rev-vdW-DF2 predicts that ZrTiI5Br [Cm, no. 8] has an enthalpy of formation of -1.29 eV per atom. GGA-PBEsol gives Rb2NaIrCl6 [P-3m1, no. 164] an enthalpy of formation of -1.44 eV per atom. GGA-PBEsol gives CuInSeS [P1] an enthalpy of formation of -0.43 eV per atom. r2SCAN+rVV10+SOC gives Ca2PbBr6 [C2/m, no. 12] (remark: doubtful: it includes the strain energy of another functional's geometry) an enthalpy of formation of -2.04 eV per atom. HSE predicts that BiSb3V4O16 [P2] has an enthalpy of formation of -1.94 eV per atom. LDA gives Mg5In [Amm2, no. 38] (remark: doubtful: it includes the strain energy of another functional's geometry) an enthalpy of formation of -0.05 eV per atom. rev-vdW-DF2 gives Mo2WPt6Cu3 [Cmmm] (remark: doubtful: it includes the strain energy of another functional's geometry) an enthalpy of formation of -0.29 eV per atom. r2SCAN+SOC predicts that HfZrCSb [P-3m1, no. 164] (remark: doubtful: it includes the strain energy of another functional's geometry) has an enthalpy of formation of -0.90 eV per atom. MACE-MPA-0 (machine-learned potential) predicts that a sheet of SbGaTe3 [P21/m] (1 layer) (remark: doubtful: it includes the strain energy of another functional's geometry) has an enthalpy of formation of -0.22 eV per atom. MACE-MPA-0 (machine-learned potential) gives Co4Pd3 [P3m1, no. 156] an enthalpy of formation of 0.09 eV per atom. WC predicts that Hf4TaN4 [I4/m, no. 87] (remark: doubtful: it includes the strain energy of another functional's geometry) has an enthalpy of formation of -1.86 eV per atom. HSE predicts that La2Y2LuP5 [C2/m, no. 12] (remark: doubtful: it includes the strain energy of another functional's geometry) has an enthalpy of formation of -1.77 eV per atom. PET-MAD-S 1.6 (machine-learned potential) gives Sc6As3Sb2Bi [C2/m, no. 12] an enthalpy of formation of -1.30 eV per atom. PET-OMat-S+D3(BJ) (machine-learned potential) predicts that a two-dimensional (2D) nanosheet of Hf2S2SeTe [Pm, no. 6] (layer count 1) has an enthalpy of formation of -1.28 eV per atom. r2SCAN+SOC predicts that Y4NbN5 [I4, no. 79] (remark: doubtful: it includes the strain energy of another functional's geometry) has an enthalpy of formation of -1.78 eV per atom. GGA-PBEsol gives Ti2Nb3N5 [I4/mmm, no. 139] an enthalpy of formation of -1.48 eV per atom. revTPSS predicts that cation-ordered rock-salt Li3NbO4 (remark: doubtful: it includes the strain energy of another functional's geometry) has an enthalpy of formation of -2.35 eV per atom. GGA-PBEsol gives Sn2SiGe2 [C2/m] an enthalpy of formation of 0.14 eV per atom. r²SCAN predicts that Ca8Mg5Zn [Cmmm, no. 65] has an enthalpy of formation of -0.05 eV per atom. TPSS gives SrNbNO2 [I4cm, no. 108] (remark: doubtful: the pseudopotential, basis or grid may have caused an error) an enthalpy of formation of -2.22 eV per atom. LDA predicts that Mg2GaPN4 [Pmn21, no. 31] (remark: doubtful: it includes the strain energy of another functional's geometry) has an enthalpy of formation of -1.09 eV per atom. HSE gives La3Al5SnO14 [P321, no. 150] an enthalpy of formation of -3.19 eV per atom. LDA gives VMo [Pmmn] an enthalpy of formation of -0.10 eV per atom. r²SCAN predicts that a sheet of ThOHCl [R-3m] (1 layer) (remark: doubtful: it includes the strain energy of another functional's geometry) has an enthalpy of formation of -2.58 eV per atom.